B diffusion in bulk Ru was studied in r2SCAN meta-GGA (remark: this method missed its lab check), where its excess energy of B on a substitutional site over the most favorable B configuration there equals 1.07 eV and its energy of the B interstitial relative to the lowest-energy B configuration there equals 0.00 eV.